r2SCAN gives Zn_Sc^× in scandium cadmium zinc oxide (Sc4CdZnO8) (space group F-43m, cubic) (28-atom supercell) a total spin moment per cell of 1 Bohr magnetons and a largest local spin magnetic moment μ_spin of 0.164 Bohr magnetons.

HSE06 gives In_Si in hafnium tungsten silicide (HfWSi) (space group Pnma, orthorhombic) (substitution level 1/8) a substitution energy of 2.72 eV.